Computed values

We ran DFT (r2SCAN) on the 96 O atoms in amorphous In-Ga-Zn oxide (In:Ga:Zn = 1:3:2) (defect-free, quenched sample 6) (remark: not checked against measurements; a learned potential made the glass) and found that its standard deviation of per-atom O 1s binding-energy shifts in the initial-state approximation is 0.35 eV, its lowest O 1s binding energy relative to the mean over O atoms (initial state) is -1.08 eV and its largest positive deviation of the initial-state O 1s core-electron binding energy (CEBE) from its mean over the atoms is 0.85 eV.